First-principles data

## FeNbTa₄ [C2/m, #12]
GGA-PBEsol results
volume per atom: 16.3 Å3/atom

## Mo₆NbTi [P4/mmm, #123]
PET-MAD-S 1.6 (machine-learned potential) results
volume per atom: 15.9 Å3/atom

## AgCuF₃ (001) [Pnma, #62], d_slab = 5.5 Å
AM05 results
work function: 6.12 eV

## Zr3S3Se2Te [P3m1], Ta substituting for Zr (next to 6 S), 1 in 12
r2SCAN+D3(BJ) results
a-axis lattice constant: 3.720 Å
c-axis length: 18.42 Å
mean dopant-site bond length (CN = 6): 2.497 Å
ΔV_atom/V_atom: -1.571 %